Calculated properties

Task: estimate the DFT (r2SCAN) result for a Ga atom (bonded to 4 O at 1.78 to 1.93 Å) in reduced-density amorphous InGaZnO₄ (ρ = 5.24 g cm⁻³) (no defects, quench #8) (remark: such values missed their lab check; a learned potential made the glass).
Answer: quadrupole coupling C_Q of ⁷¹Ga -31.5 MHz and field-gradient asymmetry η 0.48

Q: What does rev-vdW-DF2 give for the band of the antisymmetric N-H stretch of hydrogen-bonded NH2 bonded to Si (one mode per cell) at the reacting site after the step N-H* + Hf(NEtMe)4 → N-Hf(NEtMe)3* + HNEtMe on α-cristobalite SiO₂(101) surface with 4.9 NH₂/nm² (cell area 1.6 nm²) (remark: such values missed their lab check in r2SCAN+rVV10; one of several forms of this termination; the product may have lower forms)?
A: The harmonic wavenumber is 3409 cm-1.